First-principles data

1. gaseous W(C2Me2)(CO)5⁺, doublet, cation of: (2-butyne)pentacarbonyltungsten: ωB97X-D3(BJ) length of the shortest bond between central W and ligand C 2.087 Å, maximum centre-to-ligand W–C distance 2.158 Å, narrowest C–W–C angle 86 °, max. bond angle C-W-C 179 °, smallest C-W-C2Me2 angle 90 degrees, largest C-W-C2Me2 angle 180 degrees